compound	system	theory	remark	stable defect charge from VBM to CBM of amorphous In3GaZn2O8 [e]
interstitial H atom in the vicinity of the a-Al2O3/a-In3GaZn2O8 interface	5.8 Å from interface 1 in a-Al2O3, bonded to 1 O for q = +1 and to 2 Al for q = -1	HSE06 hybrid DFT	one site in one model; shallow levels aren't counted; its depth differs with its charge	1